Crystal	Space group	Theory	ΔH$_{f}$ [eV atom⁻¹]	experiment
Hf$_{8}$ON$_{2}$	C2/m	r²SCAN	-1.26	-
ZnPd$_{3}$	P4/mmm	r²SCAN	-0.35	-
Y3PdAl3Ge2	P-62m	r²SCAN	-0.89	-
Tb5Te7	C2/m	r²SCAN+rVV10	-1.65	-
CrScO$_{4}$	Cmmm	r²SCAN+U	-2.52	-
MgPtAu2O4	P2/m	HSE06	-0.92	-
Fe$_{2}$Cu$_{3}$CaSb$_{2}$O$_{12}$	Pn$\bar{3}$	r²SCAN+U	-1.64	-
ordered CuIn$_{0.5}$Ga$_{0.5}$S$_{2}$	I$\bar{4}$	r²SCAN	-0.67	-
PtCd$_{6}$O$_{8}$	Fm$\bar{3}$m	r²SCAN	-1.16	-
BiTaO4	Pnna	r²SCAN	-2.43	-
In$_{2}$Te$_{3}$	Cc	r²SCAN+rVV10	-0.42	In2Te3 (ZnS type, F-43m): formation enthalpy = -199 kJ/mol (298 K)
Ga$_{6}$Fe$_{6}$Ti	Immm	r²SCAN	-0.21	-